First-principles data

## C₃H₈N₁₀O₄ [#2]
r2SCAN+rVV10 results
electron density of states mass: 9.6 m_e
effective density of conduction states at 300 K: 7.4e+20 per cm³
distance to the next conduction band: 0.14 eV
hole mass: 11 m_e
hole density of states mass: 11 m_e
effective density of valence states at 300 K: 9.4e+20 per cm³

## BaAu₂GeSe₂S₂ [#5]
r2SCAN+rVV10 results
electron density of states mass: 0.57 m_e
effective density of conduction states at 300 K: 1.1e+19 per cm³
distance to the next conduction band: 1.47 eV
hole mass: 0.49 m_e
hole density of states mass: 0.62 m_e
effective density of valence states at 300 K: 1.2e+19 per cm³

## KSc(SeO4)2 [C2/m]
r2SCAN meta-GGA results
electron density of states mass: 2.5 m_e
effective density of conduction states at 300 K: 1e+20 per cm³
distance to the next conduction band: 0.98 eV
hole mass: 3.6 m_e
hole density of states mass: 6.3 m_e
effective density of valence states at 300 K: 4e+20 per cm³

## CaGa2S4 [Cccm]
r2SCAN meta-GGA results
electron density of states mass: 0.60 m_e
effective density of conduction states at 300 K: 1.2e+19 per cm³
distance to the next conduction band: 0.69 eV
hole mass: 0.85 m_e
hole density of states mass: 1.9 m_e
effective density of valence states at 300 K: 6.5e+19 per cm³

## α-iron(II) sulphate
r2SCAN+U results
electron density of states mass: 10 m_e
effective density of conduction states at 300 K: 8.2e+20 per cm³
distance to the next conduction band of its spin: 0.04 eV
hole mass: 10 m_e
hole density of states mass: 17 m_e
effective density of valence states at 300 K: 1.7e+21 per cm³

## K4MnF6 [R-3c]
r2SCAN+U results
electron density of states mass: 0.35 m_e
effective density of conduction states at 300 K: 5.2e+18 per cm³
distance to the next conduction band of its spin: 1.96 eV
distance to the conduction bottom of the other spin: 0.22 eV
hole mass: 34 m_e
hole density of states mass: 18 m_e

## NaGaCl₂F₂ [#63]
r2SCAN meta-GGA results
electron density of states mass: 0.59 m_e
effective density of conduction states at 300 K: 1.1e+19 per cm³
distance to the next conduction band: 1.00 eV
hole mass: 2.1 m_e
hole density of states mass: 4.8 m_e
effective density of valence states at 300 K: 2.7e+20 per cm³

## V₂AtCl₅ [#6]
r2SCAN+U+rVV10 results
electron density of states mass: 7.5 m_e
effective density of conduction states at 300 K: 5.1e+20 per cm³
distance to the next conduction band of its spin: 0.00 eV
hole mass: 4.1 m_e
hole density of states mass: 9.0 m_e
effective density of valence states at 300 K: 6.8e+20 per cm³

## TlCdTeBr [P3m1]
r2SCAN+rVV10 results
electron density of states mass: 0.28 m_e
effective density of conduction states at 300 K: 3.7e+18 per cm³
distance to the next conduction band: 2.05 eV
hole mass: 0.86 m_e
hole density of states mass: 2.0 m_e
effective density of valence states at 300 K: 7.1e+19 per cm³

## TlMnVF₆ [#5]
r2SCAN+U results
electron density of states mass: 12 m_e
effective density of conduction states at 300 K: 1e+21 per cm³
distance to the next conduction band of its spin: 1.70 eV
distance to the conduction bottom of the other spin: 1.30 eV
hole mass: 15 m_e
hole density of states mass: 8.5 m_e

## Sr2H2S [P-3m1]
r2SCAN meta-GGA results
electron density of states mass: 1.4 m_e
effective density of conduction states at 300 K: 4.4e+19 per cm³
distance to the next conduction band: 2.79 eV
hole mass: 0.62 m_e
hole density of states mass: 0.60 m_e
effective density of valence states at 300 K: 1.2e+19 per cm³

## Na₃Sc₃PaSe₈ [#166]
r2SCAN+rVV10 results
electron density of states mass: 1.8 m_e
effective density of conduction states at 300 K: 6e+19 per cm³
distance to the next conduction band of its spin: 0.00 eV
hole density of states mass: 16 m_e
effective density of valence states at 300 K: 1.7e+21 per cm³
distance to the next valence band of its spin: 1.59 eV

## KAgHfS₃ [#11]
r2SCAN meta-GGA results
electron density of states mass: 1.4 m_e
effective density of conduction states at 300 K: 4.3e+19 per cm³
distance to the next conduction band: 0.30 eV
hole mass: 1.1 m_e
hole density of states mass: 2.1 m_e
effective density of valence states at 300 K: 7.4e+19 per cm³

## Ba₃ScSb₃ [#14]
r2SCAN+rVV10 results
electron density of states mass: 3.6 m_e
effective density of conduction states at 300 K: 1.7e+20 per cm³
distance to the next conduction band: 0.00 eV
hole mass: 1.7 m_e
hole density of states mass: 2.6 m_e
effective density of valence states at 300 K: 1.1e+20 per cm³

## Na₃Y₃(BO₃)₄ [#186]
r2SCAN meta-GGA results
electron density of states mass: 0.79 m_e
effective density of conduction states at 300 K: 1.8e+19 per cm³
distance to the next conduction band: 1.66 eV
hole mass: 2.2 m_e
hole density of states mass: 2.2 m_e
effective density of valence states at 300 K: 8.2e+19 per cm³

## CeAgP₄O₁₂ [#14]
r2SCAN+U results
electron density of states mass: 35 m_e
effective density of conduction states at 300 K: 5.1e+21 per cm³
distance to the next conduction band of its spin: 0.00 eV
distance to the conduction bottom of the other spin: 0.60 eV
hole density of states mass: 21 m_e
effective density of valence states at 300 K: 2.5e+21 per cm³

## C₃₀H₂₂N₈O₂ [#2]
r2SCAN+rVV10 results
electron density of states mass: 6.2 m_e
effective density of conduction states at 300 K: 3.8e+20 per cm³
distance to the next conduction band: 0.98 eV
hole mass: 4.3 m_e
hole density of states mass: 4.0 m_e
effective density of valence states at 300 K: 2e+20 per cm³

## Cs₂PbPuSe₄ [#10]
r2SCAN+rVV10 results
electron density of states mass: 6.0 m_e
effective density of conduction states at 300 K: 3.6e+20 per cm³
distance to the next conduction band of its spin: 0.05 eV
hole mass: 0.97 m_e
hole density of states mass: 1.1 m_e
effective density of valence states at 300 K: 2.8e+19 per cm³

## K₂Pd(NO₃)₄ [#14]
r2SCAN meta-GGA results
electron density of states mass: 19 m_e
effective density of conduction states at 300 K: 2.1e+21 per cm³
distance to the next conduction band: 0.00 eV
hole density of states mass: 24 m_e
effective density of valence states at 300 K: 2.9e+21 per cm³
distance to the next valence band: 0.00 eV

## Bi4GeS7 [P-3m1]
r2SCAN+rVV10 results
electron density of states mass: 0.45 m_e
effective density of conduction states at 300 K: 7.7e+18 per cm³
distance to the next conduction band: 0.06 eV
hole mass: 0.98 m_e
hole density of states mass: 2.9 m_e
effective density of valence states at 300 K: 1.2e+20 per cm³

## FeIBr [P-1]
r2SCAN+U+rVV10 results
electron density of states mass: 17 m_e
effective density of conduction states at 300 K: 1.7e+21 per cm³
distance to the next conduction band of its spin: 0.00 eV
hole mass: 1.3 m_e
hole density of states mass: 3.6 m_e
effective density of valence states at 300 K: 1.7e+20 per cm³

## AlCrMoO6 [P42nm]
r2SCAN+U results
electron density of states mass: 5.5 m_e
effective density of conduction states at 300 K: 3.3e+20 per cm³
distance to the next conduction band of its spin: 0.08 eV
hole mass: 2.5 m_e
hole density of states mass: 3.7 m_e
effective density of valence states at 300 K: 1.8e+20 per cm³

## C8H7N3O3S [P-1]
r2SCAN+rVV10 results
electron density of states mass: 8.3 m_e
effective density of conduction states at 300 K: 6e+20 per cm³
distance to the next conduction band: 0.02 eV
hole mass: 39 m_e
hole density of states mass: 23 m_e
effective density of valence states at 300 K: 2.7e+21 per cm³

## Cd3In2S6 [R3]
r2SCAN+rVV10 results
electron density of states mass: 0.21 m_e
effective density of conduction states at 300 K: 2.4e+18 per cm³
distance to the next conduction band: 1.35 eV
hole mass: 1.3 m_e
hole density of states mass: 2.9 m_e
effective density of valence states at 300 K: 1.2e+20 per cm³